Simulation summary

Task: estimate the LDA result for Co at the (221)[1$\bar{1}$0] Σ9 STGB of fcc Ir (dopant on Ir site, 1.13 dopant atoms/nm²).
Answer: magnetic moment of the Co solute 1.31 μ_B

Q: What does LDA give for Co at the Σ9 (111)/(-1-15)[1-10] asymmetric tilt grain boundary in fcc Cu (substituting for Cu, 1.0 solute atoms per nm²) (remark: a lower structure may exist; the solute's site lies off the boundary plane)?
A: The magnetic moment of the Co solute is 1.10 μ_B.

Task: estimate the r²SCAN result for substitutional Co on the Al site at the Σ5(210)[001] symmetric tilt grain boundary of CsCl-type NiAl (with 1.36 solute atoms per square nanometre) (remark: the functionals differ on the solute's moment).
Answer: magnetic moment of the Co solute 1.77 μ_B